Calculated properties

[HSE] K3MgCdBiO6 (C2): density = 5.349 g/cm³, mean distance to the nearest neighbour = 2.276 Å, lattice constant a = 5.724 Å, lattice constant b = 9.922 Å, lattice constant c = 6.400 Å, β of the conventional cell = 107.3 °